{"compound": "Bi3SbW2O12", "space_group": "Cm", "method": "DFT (r2SCAN)", "remark": "doubtful: it includes the strain energy of another functional's geometry", "energy of mixing from Bi2WO6 and Sb2WO6 in the C2/m structure [meV/atom]": 0.721}